Q: What does r²SCAN give for H_i at the 30° Ga-core Shockley partial in gallium monophosphide [F4̄3m, #216] (Burgers vector 1/6⟨112⟩, line along ⟨110⟩, glide plane (111), core structure: glide set, with its core atoms paired along the line, one defect per 15.4 Å of line)?
A: The distance from H to its nearest atom (at the core, charge +1) is 1.68 Å, the Löwdin charge of H (at the core, charge +1) is -0.13 e, the distance of its best site from the core's centre (charge +1) is 0.7 Å and the excess Voronoi volume of its best site in the clean core (charge +1) is 0.3 %.

Task: estimate the rev-vdW-DF2 result for substitutional Ag on the Mo site in freestanding 2H-MoSe₂ monolayer (remark: a lower bound, as the guest's own compounds aren't counted; not checked against measurements).
Answer: formation energy when neutral (Mo-rich, with Ag from fcc Ag) 5.59 eV and formation energy when neutral (Se-rich, with Ag from fcc Ag) 3.74 eV

Task: estimate the r2SCAN+rVV10 result for the etch step *Ru + *O → RuO(g) (the Ru is an adatom, and takes O from the terrace) on Ru(101̄0) with 1.1×10¹⁴ O/cm² on its terrace (surface area of 0.92 nm² per cell) (remark: not checked against measurements; its electronic state is in doubt; r2SCAN+rVV10's magnetism here may be an artefact; the open-shell product is less sure).
Answer: overall barrier (largest rise from any state to a later one, desorption included) 6.18 eV

Task: estimate the optB88-vdW//rev-vdW-DF2 result for Ti(CH3) adsorbed on Si/Ti-terminated Ti5Si3(0001) (remark: the same calculation in rev-vdW-DF2 missed its lab check; the program warned about an electronic state).
Answer: formation energy (against Ti(s), CH4(g) and H2(g)) -0.17 eV